Computed values

double perovskite YBa₂SbO₆, molybdenum-for-antimony substitution (Mo_Sb), 1 of 4 replaced; DFT (LDA); theoretical largest spacing between adjacent energy levels near the Fermi level: 2.496 eV; theoretical highest occupied to lowest unoccupied eigenvalue gap: 0.000 eV
orthorhombic Li₂NaAsO₄ [Pmn2₁, #31], platinum-for-lithium substitution (Pt_Li), Pt doping level: 25%; SCAN; theoretical largest spacing between adjacent energy levels near the Fermi level: 1.116 eV; theoretical highest occupied to lowest unoccupied eigenvalue gap: 0.000 eV